- K2NaY2(AsO4)3 in I41/acd: HSE formation energy -2.20 eV per atom
- ZrNi₄Si₂ (zirconium nickel silicide) in No. 136: r²SCAN formation energy -0.67 eV per atom
- defect stannite mercury gallium sulfide: r²SCAN density 4.90 g/cm³, energy above competing phases 18 meV/atom, cohesive energy 3.22 eV/atom [expt.: HgGa2S4 (I-4): density = 4.9 g/cm³]
- Ge7Si9 in P1, (101) surface: r²SCAN surface energy 1.37 J/m²
- zincblende aluminum monophosphide: G0W0 from r2SCAN calculated excess of the least direct gap over the band gap by G0W0, before the exciton 1.81 eV
- HfZr3TiTcSe12 in P1: r2SCAN+rVV10 density 5.85 g/cm³, energy above competing phases 57 meV/atom, cohesive energy 5.10 eV/atom
- Ti2TaAu2N2 in P63/mmc, (0001) surface: r²SCAN (remark: on (0001), next to Au) barrier to splitting gaseous H2 in r2SCAN 0.87 eV, transition-state energy for splitting H2 in r2SCAN 0.87 eV, energy of H2's fragments side by side in r2SCAN 0.75 eV
- chalcopyrite BeCN2 in I-42d: HSE volume 6.0 Å³ per atom
- VMoN₃ (vanadium molybdenum nitride) in No. 63: r²SCAN shear modulus 136 GPa, Young's modulus 348 GPa
- CsLaZnTe3 in Cmcm, Cu on Zn's site: the study of a defect (r2SCAN, against HSE06's band edges, with one trapped carrier's self-interaction removed) defect's formation energy in mid-gap, under the growth that favours it -0.11 eV
- KLaNb4O12 in Amm2: r²SCAN (remark: no self-trapped carrier was found) electron self-trapping energy 0.00 eV
- Ba₆Sr₂₀MgO₂₆ (barium strontium magnesium oxide) in No. 8: r²SCAN density 5.12 g/cm³, energy above competing phases 63 meV/atom, cohesive energy 5.15 eV/atom
- MgGaIO6 in P42nm, (110) surface, atoms: as cut: band alignment in G0W0 (on r2SCAN's bands) ionisation energy by G0W0 10.21 eV, electron affinity by G0W0 6.57 eV
- Lu₂MgPd₂ intermetallic in No. 127: r²SCAN shear modulus 25 GPa, Young's modulus 69 GPa
- ScAsS in No. 129: r²SCAN energy of the cheapest swap of two unlike atoms 3.81 eV
- Na₉Ir₈O₂₄ (sodium iridium oxide) in No. 148: r²SCAN formation energy -1.20 eV per atom
- Re2Si3 in I4/mmm, (001) surface: r²SCAN work function 4.70 eV
- Cu₂Ta₃S₆ (copper tantalum sulfide) in No. 194: r²SCAN bulk modulus 111 GPa
- Tc₃Si (technetium silicide) in No. 12, (312̄) surface plane, slab: large: r²SCAN adsorption energy of N by r2SCAN -1.52 eV, adsorption energy of O by r2SCAN -1.10 eV, adsorption energy of N less that of O by r2SCAN -0.42 eV
- SrCoSi (strontium cobalt silicide) in No. 129: r²SCAN volume 22.9 Å³ per atom
- Hf₃ZrC₃N in No. 221: r²SCAN shear modulus 201 GPa, Young's modulus 476 GPa
- Au₂SiS₃ in No. 64: HSE calculated band gap 2.83 eV
- TlPt₃O₄ (thallium platinum oxide) in No. 225: r²SCAN volume 14.2 Å³ per atom
- Y2Fe3Si6 in P-3m1: r²SCAN density 5.07 g/cm³, energy above competing phases 69 meV/atom, cohesive energy 5.03 eV/atom, states at Fermi level 0.52 per eV per atom